DFT results

2H-SrNiO3, neutral Ni vacancy, Ni-rich | r2SCAN+U (remark: Another defect let the crystal relax to a form that is 13 meV per atom lower, so the crystal is unstable at 0 K, and these numbers are for the undistorted form) | variation of the total magnetic moment: 0.0 μ_B
SiAs4Se8 in F-43m, neutral Si vacancy, Si-rich | r2SCAN+rVV10 | variation of the total magnetic moment: 0.0 μ_B
TiGeO4 in Cmmm, neutral Ti vacancy, Ti-rich | DFT (r2SCAN) | variation of the total magnetic moment: 0.0 μ_B
CoCrO4 in Cmcm, neutral O vacancy, site 8f at 0 0.25 0.04, O-rich | r2SCAN+U | variation of the total magnetic moment: 2 μ_B
Mg2VO3 in Immm, neutral Mg vacancy, Mg-rich | r2SCAN+U | variation of the total magnetic moment: 2 μ_B
triclinic WO3 in P-1, neutral W vacancy, site 2i at 0.24 0.02 0.28, W-rich | DFT (r2SCAN) | variation of the total magnetic moment: 0.0 μ_B
Ca10Al6Ge9 in R-3m, neutral Ge vacancy, site 18h at 0.11 0.89 0.4, Ge-rich | DFT (r2SCAN) | variation of the total magnetic moment: 0.0 μ_B
ScNiC2 in P4/nmm, neutral Sc vacancy, Sc-rich | DFT (r2SCAN) | variation of the total magnetic moment: 0.0 μ_B